interstitial H at the Σ9 (221)[1-10] symmetric tilt grain boundary in CsCl-type RuAl, 1.25 solute atoms per nm²; GGA-PBEsol (remark: not checked against measurements); segregation energy at the most favourable site relative to the corresponding bulk RuAl site, negative if bound: -0.43 eV